Simulation summary

Crystal, System, Method, Net spin on all the Mn atoms [electrons], Net spin on all the N atoms [electrons], Net spin on all the Si atoms [electrons]
β-Si3N4, "Mn-on-Si substitution (Mn_Si), -2 charge state, S = 5/2, symmetry close to Cs", r2SCAN on HSE06 geometries, 4.38, 0.46, 0.16